Calculated properties

InGeTe (R3̄m, rhombohedral) / r²SCAN / calculated VBM–CBM gap: 0.00 eV
double perovskite neodymium magnesium titanate / HSE06 (remark: 4f levels left out) / calculated VBM–CBM gap: 5.04 eV
Zn₈Tm₂Ba₂O₁₃ (Cm, monoclinic) / HSE06 (remark: 4f levels left out) / calculated VBM–CBM gap: 3.19 eV
Ga3AlN4 (Pm) / an optimally tuned hybrid with spin-orbit coupling / calculated VBM–CBM gap: 4.26 eV [observed: Al0.25Ga0.75N (alloy, amorphous): optical gap = 4.1 eV (film, from transmission cutoff near 300 nm, UV-visible transmission)]
HgGeP₂O₈ (C2/m, monoclinic) / HSE06 / calculated VBM–CBM gap: 4.53 eV
PdMnO₄ (Fdd2, orthorhombic) / r²SCAN / calculated VBM–CBM gap: 0.39 eV
GeSb₂S₄ (R3m, rhombohedral) / HSE06 / calculated VBM–CBM gap: 0.39 eV
ilmenite cadmium metastannate / G0W0 with spin-orbit coupling / calculated VBM–CBM gap: 3.13 eV [observed: band gap = 3.07 eV (ilmenite)]